Simulation summary

DFT-PBEsol run on cubic Br3CsGe finished: hole conductivity effective mass (directional harmonic mean) = 0.032 mₑ, Hill-averaged shear modulus GH = 14.77 GPa, Hill Young's modulus EH = 37.40 GPa, elastic modulus C11 = 58.25 GPa, elastic modulus C12 = 10.80 GPa
DFT-PBE run on tetragonal ClCsINa (No. 123) finished: calculated minimum direct band gap = 3.376 eV